DFT results

Q: What does r2SCAN+rVV10 give for the reaction [C4H9S]* + Ru(EtCp)(dmpd) → dmpd* + [C4H9S]Ru(EtCp) (Ru(EtCp)(dmpd) = (2,4-dimethylpentadienyl)(ethylcyclopentadienyl)ruthenium) at a full inhibitor layer of butanethiol (bound by BuSH → C4H9S* + ½ H2; 5.7 per nm²) on Ru(0001) (clean surface) (supercell area of 1.57 nm²) (remark: not checked against measurements; from a constrained structure, not a true saddle)?
A: The E_TS − E(separated reactants) is 6.58 eV and the activation barrier relative to the adsorbed state is 7.12 eV.

Q: What does transition-state theory with Eckart tunneling on PBE0-D3(BJ)//ωB97X-D3(BJ) give for the gas-phase ligand exchange NbH3Cp2 + SiH3N(CH3)2 → NbH2(N(CH3)2)Cp2 + SiH4 (remark: not checked against measurements)?
A: The log₁₀ of the rate coefficient in cm³ molecule⁻¹ s⁻¹ at 100 °C in the high-pressure limit is -37.9, the log₁₀ of the rate coefficient in cm³ molecule⁻¹ s⁻¹ at 200 °C in the high-pressure limit is -33.4, the log₁₀ of the rate coefficient in cm³ molecule⁻¹ s⁻¹ at 300 °C in the high-pressure limit is -30.4 and the log₁₀ of the rate coefficient in cm³ molecule⁻¹ s⁻¹ at 400 °C in the high-pressure limit is -28.3.

Task: estimate the ωB97M-V//r2SCAN+rVV10 result for AlCl3 adsorbed on β-Si3N4(0001) with 6.0 F and 6.0 NH per nm² (coverage 0.67 per nm², intact) (remark: not checked against measurements).
Answer: adsorption energy using one-half the total energy of free Al2Cl6 as the zero -0.40 eV

Task: estimate the rev-vdW-DF2 result for the reaction Co(tmeda)* → Co* + tmeda* on Si-terminated CoSi2(111) (tmeda: tetramethylethylenediamine).
Answer: Co–N distance in the transition state, breaking bond 2.97 Å, magnitude of the imaginary vibrational wavenumber at the saddle point, slab kept rigid 60 cm^-1, net Bader charge of the adsorbate at the transition state -0.22 e and ΔE_ZPE‡ for the forward reaction -0.03 eV

Q: What does DFT-HSE06 give for Mg on Ti's site in anatase TiO2 (space group I41/amd) (in its lowest form at each charge) (remark: not checked against measurements)?
A: The lowest eigenvalue of the elastic dipole tensor in charge state -2, with the Fermi level at the VBM (positive for lattice expansion) is 1.7 eV, the middle of the three eigenvalues of the elastic dipole P, charge state q = -2, Fermi level pinned at the VBM, P > 0 for expansion is 9.1 eV and the largest elastic dipole eigenvalue at charge -2, Fermi energy at the valence-band maximum (positive if the lattice expands) is 9.1 eV.

Q: What does rev-vdW-DF2 give for CuO(N,N'-dimethylacetamidinate) adsorbed on Cu(111) (Me-amd: N,N'-dimethylacetamidinate)?
A: The q_Bader(ads) is -0.90 e, the Δφ on adsorption at 0.9 nm² per adsorbate is -1.12 eV and the ω_max of the adsorbate (harmonic) is 3065 cm^-1.

Q: What does DFT-r2SCAN give for a Ga atom (bonded to 4 O; 3.50 Å from the defect) at interstitial H (charge -1; as a hydroxyl; nearest metals Zn at 2.6 Å, Zn at 2.7 Å, Zn at 2.8 Å, In at 2.9 Å and In at 3.3 Å) in amorphous InGaZnO4 quenched at 270 K/ps (remark: such values missed their lab check; a learned potential made the glass; metals trap two of the electrons, and in HSE06 such forms are almost never as stable as charge +1; includes a lasting rearrangement of the glass)?
A: The ⁷¹Ga quadrupolar coupling constant C_Q is -24.0 MHz and the EFG asymmetry parameter η is 0.54.

Q: What does ωB97X-D3(BJ) give for gaseous SnHF2⁻ (singlet, anion of: difluorohydridotin)?
A: The zero-point energy is 0.239 eV.

Task: estimate the DFT-HSE06 result for interstitial Rh in monoclinic HfO2 (space group P21/c) (net spin 0 μB at charge +3 and 1 μB at charge +2) (remark: a lower electronic state was found; such barriers missed their lab check, and real ones can be far lower).
Answer: activation barrier for capture of an electron at charge +3, Marcus model 0.76 eV

Task: estimate the r2SCAN-D4//ωB97X-D3(BJ) result for the gas-phase dissociation Ir(acac)(C2H4) → Ir(C2H4) + acac (acac: acetylacetonato) (remark: not checked against measurements).
Answer: BDE(0 K) 3.82 eV

Q: What does DFT-PBEsol give for Ti(0001)-supported Bi5 cluster (most stable isomer lying flat on the surface) (remark: the program warned about an electronic state; the slab's magnetism may be an artefact)?
A: The shortest Bi-Bi distance in the cluster is 3.19 Å, the shortest adsorbate–Ti(surface) distance is 2.69 Å, the Σm_Hirshfeld over the cluster atoms (spin only) is 0.0 μ_B and the cluster adhesion energy referenced to the unrelaxed gas-phase cluster in its supported shape (positive means bound) is 16.92 eV.

Task: estimate the rev-vdW-DF2 result for an adlayer of Al(CH3) on Ir(111) (1.03 nm² cell) (remark: not checked against measurements).
Answer: mean reaction energy per adsorbate for forming the adlayer from Al(s), CH4(g) and H2(g), at 1.0 nm⁻² -1.63 eV, mean reaction energy per adsorbate for forming the adlayer from Al(s), CH4(g) and H2(g), at 2.9 nm⁻² -1.66 eV, mean reaction energy per adsorbate for forming the adlayer from Al(s), CH4(g) and H2(g), at 3.9 nm⁻² -1.67 eV, mean reaction energy per adsorbate for forming the adlayer from Al(s), CH4(g) and H2(g), at 5.8 nm⁻² -1.65 eV, mean reaction energy per adsorbate for forming the adlayer from Al(s), CH4(g) and H2(g), at 6.8 nm⁻² -1.64 eV and mean reaction energy per adsorbate for forming the adlayer from Al(s), CH4(g) and H2(g), at 8.7 nm⁻² -1.46 eV

Q: What does HSE06-D3(BJ)//r2SCAN+rVV10 give for the reaction O-H* + (O)2SiHCl* → (O)3SiH* + HCl (later ligand exchange; following O-H* + SiHCl3 → O-SiHCl2* + HCl and then O-H* + O-SiHCl2* → (O)2SiHCl* + HCl; the grafted Si is bonded to two O of the surface) on amorphous SiO2 with a surface OH concentration of 4.1 per nm² (surface supercell of 1.45 nm²) (remark: not checked against measurements; may be largely strain; one patch of a glass that a learned potential made)?
A: The reaction energy to the separated products is 2.02 eV, the reaction energy to the adsorbed products, before desorption is 1.79 eV and the ΔE_des of the gaseous product is 0.24 eV.

Task: estimate the r2SCAN+rVV10 result for monolayer GeS in the SnS structure (-4% in-plane biaxial strain, relaxed starting from a polar phase) (remark: not checked against measurements).
Answer: lattice constant along the armchair direction 4.412 Å, lattice constant along the zigzag (ZZ) axis 3.393 Å, thickness between the outermost atomic planes 2.66 Å, off-centre shift of the cations in the armchair direction 0.584 Å, σ_AC (2D stress along armchair, positive for tension) -2.06 N/m and 2D membrane stress in the zigzag (ZZ) direction (+ tensile, − compressive) -3.73 N/m

Task: estimate the r2SCAN+rVV10//rev-vdW-DF2 result for the reaction CH2CHCHNC* → CH2CHCH* + CN* on Ni-terminated δ-Ni2Si(100) (axes b < a < c) (remark: not checked against measurements).
Answer: surface reaction energy ΔE, each adsorbate in its own cell -0.22 eV

Q: What does r2SCAN+rVV10//rev-vdW-DF2 give for SiF3 adsorbed on Mo(111) (remark: the same calculation in rev-vdW-DF2 missed its lab check)?
A: The energy of formation from HF(g), SiH4(g) and H2(g) is -6.20 eV.